Formula & Symmetry & Method & Remark & ΔE$_{f}$ [eV/atom] \\
\hline
Pb4HfSnSb2O13 & Cm & DFT (PBEsol) & - & -1.81 \\
TiSiO$_{4}$ & No. 13 & DFT (r2SCAN) & doubtful: it includes the strain energy of another functional's geometry & -3.05 \\
LaYAl$_{2}$O$_{6}$ & No. 155 & DFT (PBEsol) & - & -3.40 \\
BiSbS$_{2}$Br$_{2}$ & No. 31 & PBE+D3(BJ) & - & -0.69 \\